First-principles data

rhombohedral Gd2Rh3Al (R-3m)
functional: r2SCAN
remark: without LO-TO splitting
highest optical phonon frequency at Γ: 361 cm-1

orthorhombic Al5Sb3Se3 (Pmm2)
functional: PBEsol
remark: without LO-TO splitting
highest optical phonon frequency at Γ: 403 cm-1

tetragonal ScCrC2 (P4/nmm)
functional: PBEsol
remark: without LO-TO splitting
highest optical phonon frequency at Γ: 1184 cm-1

tetragonal Mn4PdPtNi4 (P4/m)
functional: PBEsol
remark: without LO-TO splitting
highest optical phonon frequency at Γ: 286 cm-1

tetragonal Sr2NiO3I (P4/nmm)
functional: PBEsol
remark: without LO-TO splitting
highest optical phonon frequency at Γ: 573 cm-1

Zr4CrAlN2 (P-6m2)
functional: MACE-MPA-0 (machine-learned potential)
remark: without LO-TO splitting
highest optical phonon frequency at Γ: 414 cm-1

Mn4FeAl2O (P-3m1)
functional: SevenNet-l3i5 (machine-learned potential)
remark: doubtful: it relaxed to a cell whose proportions differ from the given one's by over 8%; without LO-TO splitting
highest optical phonon frequency at Γ: 665 cm-1

cubic V6SnSb (Pm-3)
functional: HSE06
remark: without LO-TO splitting
highest optical phonon frequency at Γ: 277 cm-1

hexagonal VCrPt6 (P-6m2)
functional: MACE-MPA-0 (machine-learned potential)
remark: without LO-TO splitting
highest optical phonon frequency at Γ: 180 cm-1

orthorhombic Ti2NbB4 (Immm)
functional: PET-MAD-S 1.6 (machine-learned potential)
remark: without LO-TO splitting
highest optical phonon frequency at Γ: 755 cm-1

orthorhombic Sc3CAs (Cmcm)
functional: PBEsol
remark: without LO-TO splitting
highest optical phonon frequency at Γ: 517 cm-1

monoclinic NbHfPt2Se8 (C2/m)
functional: rVV10
remark: without LO-TO splitting
highest optical phonon frequency at Γ: 243 cm-1

NbCo6Al5 (Cmmm)
functional: SevenNet-l3i5 (machine-learned potential)
remark: without LO-TO splitting
highest optical phonon frequency at Γ: 341 cm-1

CH3Cl (P21/c)
functional: LDA
remark: without LO-TO splitting
highest optical phonon frequency at Γ: 3057 cm-1

tetragonal NbPt6Ga (P4/mmm)
functional: PET-OMat-S (machine-learned potential)
remark: without LO-TO splitting
highest optical phonon frequency at Γ: 201 cm-1

rhombohedral K3TeO3F3 (R3)
functional: SevenNet-l3i5 (machine-learned potential)
remark: without LO-TO splitting
highest optical phonon frequency at Γ: 742 cm-1

Mn3Al2Si (Cmmm)
functional: PET-OMat-S (machine-learned potential)
remark: without LO-TO splitting
highest optical phonon frequency at Γ: 363 cm-1

Zr3Mn2Pd (P4/mmm)
functional: MACE-MPA-0 (machine-learned potential)
remark: without LO-TO splitting
highest optical phonon frequency at Γ: 193 cm-1

tetragonal LiNaSO4 (I-4)
functional: PBEsol
remark: without LO-TO splitting
highest optical phonon frequency at Γ: 1072 cm-1

trigonal MnCo2Pd (P3m1)
functional: PBEsol
remark: without LO-TO splitting
highest optical phonon frequency at Γ: 276 cm-1

tetragonal B7NAs6 (I-4m2)
functional: GFN1-xTB (tight binding)
remark: without LO-TO splitting
highest optical phonon frequency at Γ: 815 cm-1

LiTaPtZn (F-43m)
functional: N12
remark: without LO-TO splitting
highest optical phonon frequency at Γ: 420 cm-1

orthorhombic Nb2TaIrO8 (Imm2)
functional: PET-OMat-S (machine-learned potential)
remark: without LO-TO splitting
highest optical phonon frequency at Γ: 723 cm-1

trigonal RbGaBiH (P3m1)
functional: PBEsol
remark: without LO-TO splitting
highest optical phonon frequency at Γ: 1527 cm-1